Simulation summary

Q: What does rev-vdW-DF2 give for the transition state for F diffusion into Sc-terminated ScSi(010) (axes c < a < b, the most weakly bound atom of an adsorbed layer of 10.3 F atoms/nm² (6 per cell), with the others left on the surface, between its most stable site on the surface and that up to 2.15 Å deep) (remark: the saddle leads to a state with another adatom moved)?
A: The F z-coordinate relative to the top atoms of the clean slab (positive towards vacuum) is 0.30 Å, the shortest d(F–Sc) is 1.83 Å, the distance d_F–F to the nearest neighbouring F of the overlayer is 2.77 Å and the Bader charge on F is -0.72 e.